formula, space group, system, functional, frequency at 50% cumulative lattice thermal conductivity [1/cm], frequency at 90% cumulative lattice thermal conductivity [1/cm]
orthorhombic Ag2SiTe3, Cmc21, for T = 300 K, r2SCAN+rVV10, 17, 84